First-principles data

Q: What does DFT (PBEsol) give for Pb3Zn5S8 (P3m1)?
A: The volume is 23.6 Å³ per atom.

Q: What does MEAM (force field) give for CoNi5 (C2/m) (-2% biaxial strain in the (001) plane)?
A: The energy relative to the unstrained cell is 12.19 meV/atom and the mean in-plane stress, positive in tension is -9.428 GPa.

Q: What does BEEF-vdW give for Sn3Hf3C4Ge2 (Pmm2)?
A: The volume is 20.1 Å³ per atom.

Task: estimate the EAM (force field) result for Ta2Al3Ti2 (R-3m).
Answer: shear modulus (Hill average) 28.11 GPa, Young's modulus (Hill average) 77.67 GPa, elastic constant C11 161.9 GPa, elastic constant C12 86.54 GPa, elastic constant C13 73.90 GPa and elastic constant C33 193.1 GPa

Q: What does PBEsol+DMFT give for Sc3CoGaAl2SnGe (Ima2)?
A: The calculated band gap is 0.00 eV.

Task: estimate the DFT (r2SCAN) result for Co2Pt3Ni2 (Cm).
Answer: magnetic moment 0.92 μB per atom

Task: estimate the MACE-MPA-0 (machine-learned potential) result for FeCo3Al2 (P4/mmm) (+1% [001] uniaxial strain, lateral dimensions fixed).
Answer: energy relative to the unstrained cell 0.956 meV/atom and uniaxial stress, positive in tension 2.608 GPa

Task: estimate the DFT (r2SCAN) result for ZnGa2O4 (Cmcm).
Answer: hole mass (harmonic mean over directions) 1.413 m_e and median energy of the optical transitions 9.878 eV

Task: estimate the DFT (r2SCAN) result for NaLiHfTeO6 (R3).
Answer: volume 12.2 Å³ per atom

Q: What does MACE-MPA-0 (machine-learned potential) give for Co3PdNi2 (P3m1)?
A: The lowest optical phonon at the zone centre (negative if imaginary) is 72.96 cm⁻¹.

Task: estimate the DFT (r2SCAN) result for Ba3SrNi4O8 (Imm2) (+1% uniaxial strain along [001]).
Answer: volume 15.3 Å³ per atom

Task: estimate the DFT (PBEsol) result for CuHg2GaSe4 (C2).
Answer: volume 25.1 Å³ per atom

Q: What does BLYP give for TaZnAl2 (P4/mmm)?
A: The density of states within about 0.2 eV of the Fermi level is 0.485 states/eV per atom, the mean Fermi velocity is 5.740 10⁵ m/s, the shear modulus (Hill average) is 56.77 GPa, the Young's modulus (Hill average) is 145.6 GPa, the energy relative to the I4/mmm structure is 39.22 meV/atom and the Poisson's ratio (Hill average) is 0.282.

Q: What does DFT (r2SCAN) give for NbW4Mo5 (P4/mmm)?
A: The refractive index at 193 nm is 1.026.

Q: What does WC give for AlGaS2Te (P4_3) (remark: doubtful: it includes the strain energy of another functional's geometry)?
A: The energy relative to the Pmm2 order is 0.284 meV/atom.

Q: What does hybrid DFT (HSE06) give for Cu3Al3SiSe8 (P-4)?
A: The density is 4.568 g/cm³, the mean distance to the nearest neighbour is 2.369 Å, the lattice constant a is 5.644 Å, the lattice constant c is 10.63 Å and the mean distance from the Al site to its 4 nearest neighbours is 2.400 Å.